Calculated properties

Heusler ScPd2In (Fm-3m, #225)
functional: PET-OMAD-S (machine-learned potential)
compression modulus: 125 GPa